First-principles data

According to r2SCAN meta-GGA, B2 AuCd has an imaginary dielectric function ε2 (interband only) at 3 eV of 3.4 and an imaginary dielectric function ε2 (interband only) at 5 eV of 2.9.